When cadmium metaborate (#66) (-1.6% [100] uniaxial strain) is calculated with r2SCAN+D3(BJ)-ATM, the strain energy per atom is 3.546 meV/atom and the σ (uniaxial, tension positive) is -7.616 GPa.
When BaRh<sub>2</sub>Sb<sub>2</sub> (#139) is calculated with DFT-HSE06, the lowest zone-center optical phonon frequency (negative if imaginary) is 80.08 cm^-1.
When VGaF<sub>6</sub> (#148) (same cell size and shape as NiGaF<sub>6</sub>) is calculated with CHGNet 0.3.0 (machine-learned potential), the lowest zone-center optical phonon frequency (negative if imaginary) is 115.9 cm^-1.
We ran DFT-PBEsol on PbCd<sub>5</sub>Te<sub>2</sub>S<sub>4</sub> (#1) and found that its m<sub>h</sub>* (harmonic average over directions) is 0.816 mₑ, its arithmetic mean of the Voigt and Reuss shear moduli is 10.01 GPa, its polycrystalline Young's modulus (Hill) is 27.58 GPa, its ω<sub>max</sub>(Γ) of the simulation cell is 284.1 cm^-1, its ΔH<sub>mix</sub> relative to PbCd<sub>5</sub>S<sub>6</sub> (R3) and PbCd<sub>5</sub>Te<sub>6</sub> (R3) is 2.758 meV/atom and its ν<sub>VRH</sub> is 0.378.
When Pt6SiGe3 (C2/m) (+1.6% uniaxial strain along [100]) is calculated with DFT-HSE06, the atomic volume is 15.8 Å^3/atom.
We ran HISS on MgScIrNi (#216) (remark: without LO-TO splitting) and found that its highest Γ-point phonon frequency is 321 cm^-1.
We ran WC+SOC on CsYTe<sub>2</sub> (#164) and found that its electron effective mass is 0.48 mₑ.
We ran LDA (VWN) on tantalum ditelluride (#194) (same cell size and shape as VTe<sub>2</sub>) and found that its electronic DOS in a window of about ±0.2 eV centered on the Fermi energy is 0.818 states/eV per atom.